With r²SCAN+rVV10, we obtain for Cs2Se in Fdd2 a net magnetization of 0.00 μ_B/atom. With r2SCAN, we obtain for PbV2O6 in R3 a net magnetization of 0.00 μ_B/atom. With r²SCAN+rVV10, we obtain for Sb2Po2Te in P-3m1 a net magnetization of 0.00 μ_B/atom. With r2SCAN, we obtain for CoSn2 in Fm-3m a net magnetization of 0.00 μ_B/atom. With r2SCAN, we obtain for Ni4CeSi in Cmmm a net magnetization of 0.00 μ_B/atom. Calculations on VSnNaO4 in Cmcm with r²SCAN+rVV10 yield a net magnetization of 0.00 μ_B/atom. Calculations on Ca3YB3O9 in Ama2 with r2SCAN yield a net magnetization of 0.00 μ_B/atom. Calculations on Na2SbBr4 in I4/mmm with PBE yield a net magnetization of 0.00 μ_B/atom. Calculations on Zn(NO3)2 in Pa-3 with r2SCAN yield a net magnetization of 0.00 μ_B/atom. With PBE, we obtain for LiZn6Al in Fm-3m a net magnetization of 0.00 μ_B/atom. Calculations on SrLiH2F in P4/mmm with r2SCAN yield a net magnetization of 0.00 μ_B/atom. Calculations on Tl5Ag(PO4)2 in P1 with r²SCAN+rVV10 yield a net magnetization of 0.00 μ_B/atom. With r²SCAN+rVV10, we obtain for TaC2O4 in C2/m a net magnetization of 0.00 μ_B/atom. With r²SCAN+rVV10, we obtain for RaLiBr3 in R-3c a net magnetization of 0.00 μ_B/atom. Calculations on In2Ca4N in I41/amd with r²SCAN+rVV10 yield a net magnetization of 0.00 μ_B/atom. With r2SCAN, we obtain for Ta2CaO6 in Pnma a net magnetization of 0.00 μ_B/atom.